First-principles data

formula  case  theory  remark  F 1s XPS chemical shift referenced to the F atom bonded to W in the free WF6 molecule [eV]
unfunctionalized (10-10) face of ZnO in the wurtzite structure  F atom (in F5W; bonded to W; F-W 1.83 Å; one of 3 alike) of the adsorbed product of the step WF6 → WF5* + F*, areal coverage of 0.75 per square nanometer  PBEsol ΔSCF on r2SCAN+rVV10 geometries  not checked against measurements; the product may have lower forms; less sure, as electrons probably drifted into a level that the hole pulls down  -2.43